First-principles data

| compound | case | functional | remark | Ga 2p3/2 binding energy (referenced to the vacuum level of the adsorbate-free surface, calibrated to one measured line) [eV] |
|---|---|---|---|---|
| pristine GaN(10-10) | surface Ga atom (bonded to 3 N, and to F of the adsorbate; 0.2 Å above the adsorbate-free surface's top heavy atom; one of 3 alike) beside reacted NF3 (split into N2 (with N from the slab, on Ga) and 3 × F (on Ga)), adsorption density 1.01 nm⁻² | PBEsol ΔSCF on r2SCAN+rVV10 geometries | its lab check passed, but had no case like this; its calibration, in a metal, may not carry over; other products may be lower | 1122.26 |